| Compound | Space group | Functional | Energy offset between the first and second valence bands [eV] |
|---|---|---|---|
| Zn₃K₂O₄ | C2/c, No. 15 | r2SCAN | 0.00 |
| ZnTa4Te4Se4 | F-43m | r2SCAN+rVV10 | 0.00 |
| C₁₀H₈N₄O₂ | P2₁/c, No. 14 | r2SCAN+rVV10 | 0.00 |
| MgTl₂Cl₃F | Immm, No. 71 | r2SCAN+rVV10 | 0.13 |
| VThO₄Br | C2/m, No. 12 | r2SCAN | 0.51 |
| Sn₂Ni₂TiHf | Pm, No. 6 | r2SCAN | 0.00 |
| TaAuS₃ | Pnma, No. 62 | r2SCAN | 0.00 |
| LiRb₂PSe₄ | Fddd, No. 70 | r2SCAN+rVV10 | 0.00 |